(001) SnMg₂Gd surface in I4/mmm, No. 139, slab: large; RPBE; RPBE Ead(COOH) -1.51 eV; RPBE Ead(HCOO) -3.30 eV; E_ads(COOH) − E_ads(HCOO) (RPBE) 1.786 eV